[r2SCAN on HSE06 geometries] wurtzite AlN (P63mc, hexagonal), substitutional Zn on the Al site, charge +1, spin 1, about Cs symmetry, nucleus: N with 4 Al at 1.88 to 1.91 Å, 2.98 Å from the atom with the most spin, mean of 3 alike (remark: in a test radical the isotropic part was over 25% off the all-electron value): isotropic part of the nitrogen-14 hyperfine tensor = 1.52 MHz, ¹⁴N dipolar HFCC A_dip (A∥ = A_iso + 2A_dip) = 1.42 MHz
[HSE06 on r2SCAN geometries] amorphous indium zinc oxide with an atomic In:Zn ratio of 1:1, Zn atom (bonded to 4 O at 1.93 to 2.08 Å), defect-free, quenched sample 6 (remark: such values missed their lab check; a learned potential made the glass): C_Q(⁶⁷Zn) = -21.1 MHz
[HSE06 on r2SCAN+rVV10 geometries] zinc blende polymorph of AlN with an anion-site As fraction of 4.17%, stress-free, Al48N46As2 cell (remark: this method missed its lab check): calculated electronic band gap (counting any defect levels) = 3.10 eV
[rev-vdW-DF2] Ir(Me-amd)(CO)2 adsorbed on Ir(111) precovered with 7.4 O per nm², 1.61 nm² cell, Me-amd: N,N'-dimethylacetamidinate: Ir-C bond length of the adsorbed species = 1.88 angstrom, C-O bond length of the adsorbed species = 1.15 angstrom